Crystal	Symmetry	System	Method	Specific surface energy [J/m²]
SrAlSi(11-20) surface	P-6m2	10.6 Å slab	MACE-MPA-0 (machine-learned potential)	0.90